Computed values

methylated amorphous SiO2 (a model of SiOCH), with 2.8 Si-CH3 and 1.4 OH per nm², reaction O-H* + Ru(EtCp)2 → O-Ru(EtCp)* + EtCpH (Ru(EtCp)2 = bis(ethylcyclopentadienyl)ruthenium) at a full inhibitor layer of octylphosphonic acid (bound by OctPO3H2 + OH* → PC8H18O3* + H2O; 0.7 per nm²), 1.45 nm² cell, gas at 10 Pa / transition-state theory on ωB97M-V//r²SCAN+rVV10 (remark: not checked against measurements; one patch of a glass that a learned potential made; the slab may have a lower form; with estimated vibrations) / log k (base 10, k in s⁻¹) for the surface reaction from the adsorbed state at 250 °C -12.7
amorphous In-Ga-Zn-O (In:Ga:Zn = 2:3:1), In atom (neighbours O at 2.04, 2.16, 2.24, 2.28 and 2.39 Å; nearest metal Zn at 3.24 Å; 3.01 Å from the defect) at interstitial H (charge +1; as a hydroxyl; nearest metals Ga at 2.6 Å, In at 2.6 Å, Ga at 2.7 Å, In at 2.8 Å and In at 3.0 Å) / LAK on r²SCAN geometries (remark: such values missed their lab check, which had only other elements; a learned potential made the glass) / quadrupole coupling constant C_Q of ¹¹⁵In 262 MHz / EFG asymmetry parameter η 0.13
V_O at the 180° domain wall parallel to (010) in the polar orthorhombic Pca2₁ phase of HfO2, with the tetragonal pattern kept and the polar layers in register, at -1% biaxial strain across the polar axis, charge +2, defect at (0.25, 0.75, 0.25) of the non-polar parent's cell, 3-fold O site, one defect per 53 Å² of wall, wall moving with oxygen staying in its cation tetrahedron / PBEsol on r²SCAN+rVV10 geometries (remark: not checked against measurements) / energy barrier for moving the defect-free domain wall over the same wall area 0.182 eV
reaction AlCpI2* → AlI2* + (Cp)* on Al-terminated θ-CuAl2(001) / r²SCAN+rVV10//rev-vdW-DF2 (remark: this method puts whole depositions too far uphill; an adsorbate has partly split) / ΔE_rxn (species adsorbed separately) -0.07 eV
the reaction CHNH* → CH* + NH* on Si-terminated PtSi(011) (axes b < a < c) / r²SCAN+rVV10//rev-vdW-DF2 (remark: not checked against measurements; the surface itself rearranges) / ΔE_rxn (species adsorbed separately) 0.77 eV
transition state of the gas-phase ligand exchange Ru(C2H5)Cp(CO)2 + BH3 → RuHCp(CO)2 + BH2CH2CH3, on the S = 0 spin surface / ωB97X-D3(BJ) / imag. freq. (abs. value) 204 1/cm / net Hirshfeld charge on the first reactant moiety 0.49 e
the reaction Ni(tmeda)Cl2(g) + [Al(N(CH3)2)3]2(g) → Ni(s) + 2 Al(N(CH3)2)2Cl(g) + tmeda(g) + 2 CH3NCH2(g) + H2(g), tmeda: tetramethylethylenediamine / rev-vdW-DF2 (remark: this method missed its lab check, putting depositions too far uphill) / ΔE_elec of reaction 3.18 eV / ΔG at 200 °C with each gas at 1 bar -0.76 eV / ΔG at 300 °C with each gas at 1 bar -1.48 eV / ΔG at 400 °C with each gas at 1 bar -2.19 eV
zincblende GaAs, As-site Cl, 1×10²⁰ cm⁻³ neutral defects, Cl displaced from the lattice site after relaxation / HSE06 (partly with r²SCAN force constants) + T-matrix and Boltzmann transport (remark: the same calculation in r2SCAN missed its lab check; rough, as an atom is too loosely held to be harmonic) / phonon heat conductivity at a temperature of 200 K 16.5 W/(m K) / phonon heat conductivity at a temperature of 400 K 11.3 W/(m K) / phonon heat conductivity at a temperature of 600 K 8.81 W/(m K)
gas-phase EI fragmentation of Ga(allyl) giving [allyl]⁺ + Ga + 2e⁻ / PBE0-D3(BJ)//ωB97X-D3(BJ) (remark: not checked against measurements) / E_th (thermochemical, 0 K) 10.42 eV
isolated neutral C–Al atom pair, most stable electronic state found within the spin-unrestricted approach / scalar-relativistic r²SCAN / expectation value of the S² operator with the atoms 0.3 Å apart 0.76 / expectation value of the S² operator with the atoms 0.35 Å apart 0.83 / expectation value of the S² operator with the atoms 0.4 Å apart 0.81 / expectation value of the S² operator with the atoms 0.45 Å apart 0.78 / expectation value of the S² operator with the atoms 0.5 Å apart 0.76 / expectation value of the S² operator with the atoms 0.6 Å apart 0.75
polar orthorhombic (Pca21) Hf0.5Zr0.5O2 with Gd on 6.25% of the cation sites and compensating vacancies on 1.56% of the O sites, stress-free, one quasi-random Hf15Zr15Gd2O63 cell, uniform polarization reversal with the polar and spacer layers swapping roles / PBEsol (remark: the same calculation in r2SCAN+rVV10 missed its lab check; real films switch at far lower fields) / forward-switching intrinsic E_c, from the steepest gradient of the energy–polarization path 10.3 MV/cm / homogeneous-switching coercive field from the path's steepest slope, backward 7.5 MV/cm
Si(GeH3)(OH)2–GeH3 + H2O (aqueous Si–Ge cleavage assisted by NH3, SiGe cluster model), 3 additional explicit H₂O, etchant at 1 mol L⁻¹, associative reaction path / ωB97M-V/SMD//B3LYP-D4 (remark: this method missed its lab check) / electronic energy of the post-reaction complex with respect to the separated reactants -135.8 kJ mol⁻¹
gas-phase dissociative electron attachment e⁻ + SiF3(NHMe) → SiF3⁻ + NHMe / CCSD(T)//ωB97X-D3(BJ) (remark: not checked against measurements) / E_th (thermochemical, 0 K) 2.47 eV
gas-phase dissociative electron attachment e⁻ + n-C3F7 → CF3CF2CF + F⁻, parent molecule: heptafluoropropyl radical / r²SCAN-D4//ωB97X-D3(BJ) (remark: not checked against measurements) / E_th (thermochemical, 0 K) 1.87 eV
H-passivated Si(110), neutral S atom on Si's site, slab model with a 1.25 nm² lateral cell / r²SCAN+rVV10 / mean S–host bond distance with S in the 2nd atomic layer 2.44 angstrom / mean distance from S in the third atomic layer to its bonded host neighbours 2.46 angstrom / mean length of the S atom's bonds to the host (in the fourth atomic layer) 2.46 Å / average bond length between a S atom in the sixth atomic layer and its host neighbors 2.46 angstrom / mean length of the S atom's bonds to the host (in the top atomic layer, without that site's H) 2.30 Å
Ga adatom on a free-standing 1T-HfS2 monolayer containing a single top-layer S vacancy, at the first-order saddle point of the penetration path / r²SCAN+rVV10 / out-of-plane position relative to the sheet centre plane -1.54 angstrom / Bader charge of Ga 0.20 e / r_min(Ga–S) 2.29 angstrom / r_min(Ga–Hf) 2.57 angstrom / energy required to deform the sheet 2.06 eV
body-centered cubic Mo, diffusion of the Cu(Mo)-V(Mo) complex, path: the lowest for long-range travel / r2SCAN / barrier height for migration 1.42 eV
gas-phase ion-pair formation e⁻ + Ir(hfac)(CO) → Ir(hfac)⁻ + CO⁺ + e⁻, hfac: hexafluoroacetylacetonato / ωB97M-V//ωB97X-D3(BJ) (remark: not checked against measurements; spin-contaminated) / E_th (thermochemical, 0 K) 15.26 eV
H-terminated Si(001)-(2×1) under +3.0% in-plane strain, neutral C atom on Si's site, slab model with a 2.51 nm² lateral cell / HSE06-D3(BJ)//r²SCAN+rVV10 (remark: r2SCAN+rVV10 missed its lab check) / segregation energy from the ninth to the sixth atomic layer, negative if favourable -0.03 eV
gaseous YHCl2, name: dichlorohydridoyttrium / ωB97M-V without VV10//ωB97X-D3(BJ) / molecular dipole moment 0.32 D
thermal ALD of Ru on Ru(0001) using Ru(acac)3 and NH3, doses: 10 Pa for 2 s then 100 Pa for 10 s, with 5 s purges, acac: acetylacetonate / a mean-field microkinetic model on rev-vdW-DF2 (worse than guessing on published processes) (remark: this model missed its lab check; the model has no sink for the precursor's carbon, so any that stays limits growth; rests on which adsorbates are assumed to crowd each other; the precursor may go on decomposing, so the real window may end far lower; the film may be impure) / minimum temperature of the ALD window, scanned from 50 to 400 °C 400 °C
amorphous InGaZnO4 (cooled at 3 K/ps) / r2SCAN (remark: a learned potential made the glass; sensitive to soft modes) / ionic part of the static dielectric constant 9.2
amorphous In-Ga-Zn-O (In:Ga:Zn = 3:1:1), O atom (bonded to 1 Ga and 2 Zn; 2.75 Å from the defect) at an O vacancy holding two H (charge +2; as one H on metal and a hydroxyl; the missing O was bonded to 1 In and 3 Zn; nearest metals In at 2.0 Å, Zn at 2.1 Å, Zn at 2.3 Å, Zn at 2.8 Å and Zn at 3.1 Å) / HSE06 on r²SCAN geometries (remark: such values missed their lab check; a learned potential made the glass) / ¹⁷O quadrupole coupling constant (C_Q) 4.46 MHz
aqueous-phase scission of the germanium–oxygen bond in Ge(OGeH3)(OH)2-OGeH3 (a molecular model for GeO2) by HCl, reactants plus 3 explicit H2O, preformed etchant complex conc. 1 M, associative mechanism / ωB97M-V/C-PCM//B3LYP-D4 (remark: this method missed its lab check) / ΔG‡ at 25 °C (maximum rise in G from the reactants or any prior minimum) 14.9 kJ mol⁻¹ / lg(k/s⁻¹) per bond from Eyring theory at 25 °C and c(preassociated etchant) = 1 mol/L 10.2
gaseous AlMe2(OiPr), name: isopropoxodimethylaluminium (DMAI) / B2GP-PLYP-D3(BJ)//ωB97X-D3(BJ) (remark: not checked against measurements) / vertical ionization energy 9.67 eV / IE_ad 8.89 eV
added Mg atom in a-SiBCN (8% H), ensemble mean over amorphous models, lowest-energy site in each / PBEsol on r²SCAN geometries (remark: not checked against measurements; the glass is a bond-switching model; the guest binds to a flaw of the glass in some cells; this method may prefer other sites; a charge between them is left out, as it didn't stay on the guest) / charge-state transition level (2+/0) referenced to the VBM 0.09 eV
CoCl2(10-14) slab, reaction Co* + 2 Cl* + HBr(g) → Co vacancy + CoClBr(g) + HCl(g) at a top Co atom (originally bonded to 5 Cl), periodic surface cell, 1.49 nm² in area / ωB97M-V//r²SCAN+rVV10 (remark: r2SCAN+rVV10 missed its lab check on which materials etch) / overall reaction energy per removed atom 2.98 eV
β-AlLuB4, relaxed using the r2SCAN functional, c the shortest axis and b the longest / r²SCAN+SOC + Boltzmann transport with a constant mean free path (remark: the same calculation in r2SCAN missed its lab check; so anisotropic that a polycrystal's value can lie far from the mean) / effective carrier density derived from the magnitude of the averaged Hall coefficient at 295 K 5.86 ×10²² cm⁻³ / Hall mobility at 295 K normalized to a 1 nm mean free path 0.487 cm²/Vs
wurtzite AlN co-doped with Zn (8.33% of cation sites) and Zr (8.33% of cation sites), (0001) film, in-plane biaxial strain -1%, a single quasi-random Al40Zn4Zr4N48 configuration / r²SCAN+rVV10 / average Z*_Born(Al) for directions perpendicular to c 2.58 e / average Born effective charge of Al along the c axis 2.73 e / average Z*_Born(Zn) for directions perpendicular to c 1.78 e / average Born effective charge of Zn along the c axis 1.98 e / average Z*_Born(Zr) for directions perpendicular to c 3.84 e / average Born effective charge of Zr along the c axis 4.37 e
oxygen vacancy in amorphous indium–gallium oxide (In:Ga atomic ratio 1:1), N = 180 atoms, sample 4, E_F − E_CBM = 0, with respect to ½O2 / HSE06 (relaxed in HSE06) (remark: a learned potential made the glass; not checked against measurements; corrected for the glass's own relaxation) / formation plus migration energy for long-range diffusion, from the lowest-energy site, charge state +2 3.71 eV
diamond-cubic Ge in Fd-3m, cubic, substitutional Al impurity, charge state -1, free-carrier scattering neglected, defect concentration 1 × 10²⁰ cm⁻³, T = 300 K, RTA / r²SCAN + T-matrix and Boltzmann transport (remark: this method missed its lab check on dopants that give free carriers) / phonon frequency at 50% cumulative lattice thermal conductivity 1.4 THz / phonon mean free path Λ corresponding to a normalized cumulative thermal conductivity of 50% 440 nm
the gas-phase dissociative electron attachment e⁻ + In(acac) → In + acac⁻, acac: acetylacetonato / CCSD(T)//ωB97X-D3(BJ) (remark: not checked against measurements) / E_th (thermochemical, 0 K) 1.13 eV